* K$_{2}$PbCrCl$_{6}$ [P$\bar{1}$, triclinic]: r2SCAN+U+rVV10 shifted to the HSE06 gap index of refraction at 23° to the a-axis for a wavelength of 589 nm 1.81, 589 nm refractive index along an indicatrix axis inclined at 22° to b 1.83, 589 nm refractive index for polarization 55° off the c-axis 1.87
* BiSb$_{3}$Te$_{6}$ [Cm, monoclinic]: r2SCAN+rVV10 shifted to the HSE06 gap real part of the refractive index for E ∥ b at 589 nm 5.41, refractive index n for 589 nm light polarised normal to (001) 5.56, index of refraction for a-polarized light (589 nm) 7.57